Task: estimate the r²SCAN+rVV10 result for CdZnO2(100) (space group Pna2_1, no. 33) (8.8 Å slab).
Answer: surface energy per unit area 1.12 J/m2

Q: What does DFT (LDA) give for Sr2Ca2SbBiO(100) (space group I4mm, no. 107) (11.9 Å slab) (remark: doubtful: it includes the strain energy of another functional's geometry)?
A: The surface energy per unit area is 1.00 J/m2.

Task: estimate the PET-OMAD-S (machine-learned potential) result for the (001) surface of SrMoO4 (space group P21/c) (7.0 Å film).
Answer: surface energy per unit area 0.30 J/m2

Task: estimate the DFT (r2SCAN) result for Cd4ZnS5(100) (space group Imm2, no. 44) (8.1 Å slab).
Answer: surface energy per unit area 0.45 J/m2

Task: estimate the r²SCAN+D3(BJ)-ATM result for V10Mo(100) (space group C2/m, no. 12) (15.9 Å slab).
Answer: surface energy per unit area 3.20 J/m2

Q: What does HSE12s give for LaNiCuGa(11-20) (space group R3m, no. 160) (10.5 Å slab) (remark: doubtful: it includes the strain energy of another functional's geometry)?
A: The surface energy per unit area is 1.24 J/m2.

Q: What does hybrid DFT (HSE06) give for Ta6Nb(10-10) (space group R-3, no. 148) (10.6 Å slab) (remark: doubtful: it includes the strain energy of another functional's geometry)?
A: The surface energy per unit area is 2.69 J/m2.

Task: estimate the r²SCAN+SOC result for the (10-11) surface of Ru2Rh (space group P-3m1) (9.2 Å film) (remark: doubtful: it includes the strain energy of another functional's geometry).
Answer: surface energy per unit area 2.99 J/m2

Q: What does DFT (r2SCAN) give for Hf6Fe5Ni(001) (space group Immm, no. 71) (6.6 Å slab) (remark: doubtful: the cells may be in different spin or electronic states, so their differences needn't come from the stated change)?
A: The surface energy per unit area is 2.16 J/m2.

Q: What does GAM give for SrPtGa3(100) (space group Cmcm, no. 63) (9.4 Å slab) (remark: doubtful: it includes the strain energy of another functional's geometry)?
A: The surface energy per unit area is 0.80 J/m2.

Q: What does SevenNet-0 (machine-learned potential) give for Cs2OsO2F4(010) (space group C2/m, no. 12) (12.6 Å slab)?
A: The surface energy per unit area is 0.28 J/m2.

Task: estimate the MEAM (force field) result for the (101) surface of MoPt (space group P4/mmm) (4.5 Å film).
Answer: surface energy per unit area 2.31 J/m2

Task: estimate the rev-vdW-DF2 result for Rb2SrSn2Se4(010) (space group C2/m, no. 12) (8.4 Å slab) (remark: doubtful: it includes the strain energy of another functional's geometry).
Answer: surface energy per unit area 0.41 J/m2

Q: What does DFT (r2SCAN) give for MnCo3B2(110) (space group Fmm2, no. 42) (5.4 Å slab)?
A: The surface energy per unit area is 2.65 J/m2.

Q: What does SevenNet-0 (machine-learned potential) give for K2NiF4-type strontium orthotitanate(100) (9.7 Å slab)?
A: The surface energy per unit area is 0.95 J/m2.

Q: What does DFT (PBEsol) give for CsKS(100) (space group P4/nmm, no. 129) (15.1 Å slab)?
A: The surface energy per unit area is 0.24 J/m2.

Task: estimate the hybrid DFT (HSE06) result for lithium oxide(001) (space group P4_2/mnm, no. 136) (13.8 Å slab).
Answer: surface energy per unit area 1.24 J/m2

Task: estimate the MACE-MPA-0 (machine-learned potential) result for Y4ScCu5(110) (space group P4/mmm, no. 123) (7.2 Å slab).
Answer: surface energy per unit area 0.99 J/m2

Task: estimate the DFT (r2SCAN) result for the (110) surface of Ta5Cr (space group C2/m) (9.1 Å film).
Answer: surface energy per unit area 2.87 J/m2

Task: estimate the DFT (r2SCAN) result for MgHg2ZnTe4(11-20) (space group R3m, no. 160) (6.8 Å slab).
Answer: surface energy per unit area 0.24 J/m2

Q: What does WC give for InAl4PSb4(100) (space group I-4, no. 82) (19.2 Å slab) (remark: doubtful: it includes the strain energy of another functional's geometry)?
A: The surface energy per unit area is 0.94 J/m2.

Task: estimate the r²SCAN+SOC result for Zr4Al(110) (space group I4/m, no. 87) (19.8 Å slab) (remark: doubtful: it includes the strain energy of another functional's geometry).
Answer: surface energy per unit area 2.07 J/m2

Q: What does HSE03 give for the (110) surface of La3ScZn4 (space group P4/mmm) (4.9 Å film) (remark: doubtful: it includes the strain energy of another functional's geometry)?
A: The surface energy per unit area is 0.88 J/m2.

Task: estimate the DFT (PBEsol) result for RbK2I3(100) (space group Immm, no. 71) (10.0 Å slab).
Answer: surface energy per unit area 0.18 J/m2